First-principles data

- α-Al2O3 (R-3c), Os on Al's site, charge +1, spin 1, about C1 symmetry, nucleus: O with 3 Al at 1.85 to 2.00 Å and 1 Os at 1.99 Å, 1.99 Å from the atom with the most spin: DD-PBE0 on HSE06 geometries (remark: not fully relaxed) isotropic ¹⁷O hyperfine constant A_iso -2.32 MHz, electron–nuclear dipolar coupling constant T for ¹⁷O (A∥ = A_iso + 2T) -4.67 MHz, ∫(ρ↑ − ρ↓) dV over the atom's Voronoi cell 0.056 electrons